Crystal; Symmetry; Case; Method; Result
trigonal HfTi3C2As2; P3m1; -; GGA-PBEsol; "D(E) averaged from about 0.2 eV below to about 0.2 eV above EF 0.602 states/eV per atom; Hill shear modulus 81.28 GPa; VRH Young's modulus 211.8 GPa; C11 236.9 GPa; C12 151.9 GPa; C13 134.5 GPa"
cubic MgPtAs; F-43m; -; GGA-PBEsol; "D(E) averaged from about 0.2 eV below to about 0.2 eV above EF 0.426 states/eV per atom; average Fermi velocity 7.108 10⁵ m/s"
orthorhombic Sc2SbSe; Pnma; (001) surface, 6.7 Å film; HSE; D(E) averaged from about 0.2 eV below to about 0.2 eV above EF 1.090 states/eV per atom
Hf3Zr2C2N3; I4mm; (110) surface, 9.1 Å film; GGA-PBEsol; D(E) averaged from about 0.2 eV below to about 0.2 eV above EF 0.206 states/eV per atom
orthorhombic Ir2Ni; Immm; (010) surface, 12.9 Å film; optB88-vdW; D(E) averaged from about 0.2 eV below to about 0.2 eV above EF 1.302 states/eV per atom
orthorhombic Ta5Co; Cmmm; (010) surface, 13.3 Å film; HSE; D(E) averaged from about 0.2 eV below to about 0.2 eV above EF 0.698 states/eV per atom
MgMnRhPt; F-43m; -; PBEsol+SOC; "D(E) averaged from about 0.2 eV below to about 0.2 eV above EF 0.495 states/eV per atom; maximum atom-resolved spin moment 3.537 μB; maximum absolute local orbital moment 0.034 μB"
Fe5Ni6Ge; -; (001)-oriented film, about 10 Å thick (on the ordered crystal's own axes); r²SCAN; "D(E) averaged from about 0.2 eV below to about 0.2 eV above EF 0.591 states/eV per atom; spin polarization near EF -54.46 %; maximum atom-resolved spin moment 3.291 μB"
tetragonal MgZr3N4; I4/mmm; (100) surface, 9.0 Å film; r²SCAN; D(E) averaged from about 0.2 eV below to about 0.2 eV above EF 0.151 states/eV per atom
rhombohedral Hf6InN; R-3; (11-20) surface, 12.6 Å film; optB88-vdW; D(E) averaged from about 0.2 eV below to about 0.2 eV above EF 0.953 states/eV per atom
hexagonal RhB; P63/mmc; -; r²SCAN; D(E) averaged from about 0.2 eV below to about 0.2 eV above EF 0.125 states/eV per atom
monoclinic Pd4AuIn; C2/m; (100) surface, 4.2 Å film; r2SCAN+SOC; D(E) averaged from about 0.2 eV below to about 0.2 eV above EF 0.687 states/eV per atom